DFT results

With N12, we obtain for Sc₅AgS₈ (scandium silver sulfide) in F4̄3m a cell volume per atom of 21.1 Å^3/atom.
Calculations on Ba₃Sr₅Ca₂Zn₂ intermetallic in Imm2 with r2SCAN+SOC yield a D(E) averaged from about 0.4 eV below to about 0.4 eV above EF of 1.110 states/eV per atom and an E_mix (ref. Ba₄CaZn and Sr₄CaZn, both P4/mmm) of -3.639 meV per atom.
With DFT-PBEsol, we obtain for Co₄InSn₄Pb₃ intermetallic in Amm2 a cell volume per atom of 18.6 Å^3/atom.
With DFT-HSE06, we obtain for a neutral Zn vacancy (next to 4 Se) in CdZn4SSe4 in I-4m2 (30-atom cell) a theoretical width of the largest electronic gap close to EF of 2.098 eV and a theoretical energy of the lowest unoccupied state relative to the highest occupied state of 0.000 eV.
Calculations on the (110) surface of Sc3Ir2Cu in P4/mmm (8.9 Å film) with DFT (LDA) (remark: doubtful: it includes the strain energy of another functional's geometry) yield a specific surface energy of 1.97 J m-2.
Calculations on PtSbSe(100) in Pmn2₁ (10.2 Å film) with optB88-vdW (remark: doubtful: it includes the strain energy of another functional's geometry) yield a specific surface energy of 0.94 J m-2.
Calculations on La₄PdPt₃P₂As₂O₄ in Fmm2 with MS-B86bl (remark: doubtful: it includes the strain energy of another functional's geometry) yield an E_mix (ref. La₂Pd₂PAsO₂ and La₂Pt₂PAsO₂, both P4mm) of -6.031 meV per atom.
With LDA (VWN), we obtain for an atomically thin sheet of Te₂Se in P6₃mc (1 layer) a theoretical min. direct gap of 1.092 eV.